Simulation summary

Formula; Case; Functional; Remark; Result
methylated a-SiO2 slab modeling SiOCH, bearing 2.8 Si-CH3 groups and 1.4 OH groups per nm²; TiCl4 adsorbed, supercell area of 1.45 nm²; ωB97M-V//r2SCAN+rVV10; "not checked against measurements; one patch of a glass that a learned potential made; the slab may have a lower form"; adsorption energy of the intact molecule, negative when bound -0.62 eV
[ScF3(H2O)3] species in an aqueous medium; octahedral structure, 2S + 1 = 1; ωB97M-V/SMD//B3LYP-D4 with no outer waters; -; "q_IAO(Sc) 1.46 e; mean IAO charge of the coordinated fluorine atoms -0.64 e; mean q_IAO per H₂O ligand 0.15 e; net atomic charge of the most positive H from IAO population analysis 0.436 e"